DFT results

compound, symmetry, system, theory, result
Sc2InGaO6, P-3m1, +1.6% biaxial strain in the (0001) plane, PBEsol, computed band gap 1.94 eV
trigonal YAl5N6, P-3m1, -, PET-MAD-S 1.6 (machine-learned potential), volume 9.3 Å³ per atom